First-principles data

Task: estimate the r2SCAN meta-GGA result for an added hydrogen atom in amorphous Mo2C (highest transition state along the easiest infinite diffusion path in a single cell, Mo neighbor distances 1.78/1.87/1.89 Å) (remark: a learned potential made the glass).
Answer: imaginary vibrational frequency of H in the fixed host (lowest of three modes) 778 cm⁻¹, middle of the three H normal-mode frequencies in a rigid host 1349 cm-1 and frequency of the highest of three localized H vibrations with the host held fixed 1689 cm-1

Task: estimate the r2SCAN meta-GGA result for an added hydrogen atom in amorphous TaN (in one cell, at the highest saddle of the easiest endless path, with nearby atoms N 1.31, Ta 1.90, Ta 2.38 Å away) (remark: a learned potential made the glass).
Answer: imaginary vibrational frequency of H in the fixed host (lowest of three modes) 1288 cm⁻¹, middle of the three H normal-mode frequencies in a rigid host 736 cm-1 and frequency of the highest of three localized H vibrations with the host held fixed 1641 cm-1